Simulation summary

Compound & Space group & System & Functional & Remark & Isotropic ²⁷Al hyperfine coupling a [MHz] & Axial ²⁷Al hyperfine coupling b (A∥ = a + 2b) [MHz] \\
\hline
wurtzite AlN & P63mc & Si on Al's site next to a vacancy of N, charge -3, spin 1/2, about Cs symmetry, nucleus: Al with 4 N at 1.83 to 2.03 Å, 2.77 Å from the atom with the most spin & DD-PBE0 on HSE06 geometries & the isotropic part lacks core polarization & -5.55 & 0.17 \\
alpha-Al$_{2}$O$_{3}$ & No. 167 & substitutional S impurity at the O site, charge +1, spin 1/2, about C2 symmetry, nucleus: Al with 5 O at 1.77 to 2.06 Å and 1 S at 2.13 Å, 2.13 Å from the atom with the most spin, mean of 2 alike & PBEsol on HSE06 geometries & this charge is never the stable one; the isotropic part lacks core polarization & -11.2 & 0.26 \\